CH3C(C)(CH2)NH2/Pt(111) by rev-vdW-DF2 -> smallest bond length between C of the adsorbate and Pt of the surface 1.95 Å, smallest bond length between N of the adsorbate and Pt of the surface 2.21 Å, longest C-C bond length in the adsorbate 1.54 Å, intramolecular C–N bond length of the adsorbed species 1.52 Å